Within GGA-PBEsol, a neutral B vacancy in Fe2CoPtB2 (Fmm2) (36-atom cell, from the pure elements) is found to have an energy of formation of 0.7 eV. Within GGA-PBEsol, the (10-10) surface of trigonal SrMgPt2Si2 (No. 164) (film 11.0 angstroms in thickness) is found to have a work function Φ of 4.5 eV. Within DFT-LDA, a Ge substitutional on Mo (Ge_Mo) (site 2 of 2) in monoclinic Zn3Mo2O9 (No. 11) (substituted fraction x = 1/4) (remark: doubtful: it includes the strain energy of another functional's geometry) is found to have a ΔE_sub of 6.0 eV. Within PBEsol+D3, the (0001) surface of BiF3 (P-3c1) (10.7 Å film) is found to have an E_vac − E_CBM of 3.5 eV. The (001) surface of monoclinic Ta2NbMo8 (No. 12) (film 13.7 angstroms in thickness) was studied in r2SCAN+SOC, where its mean density of states in a window of roughly ±0.2 eV centred on EF equals 0.683 states/eV per atom. Within PET-OMat-S (machine-learned potential), Nb substituting for W (next to 6 Te) in WMoSeTe3 (P-6m2) (1 in 6) (remark: doubtful: it includes the strain energy of another functional's geometry) is found to have a ΔE_sub of -1.2 eV. Within GGA-PBEsol, the (010) surface of orthorhombic Sr2PtZn (No. 38) (film 4.4 angstroms in thickness) (remark: doubtful) is found to have a mean density of states in a window of roughly ±0.2 eV centred on EF of 0.513 states/eV per atom. Within HSE, orthorhombic V5InB2 (No. 71) is found to have a volume of 13 A^3/atom.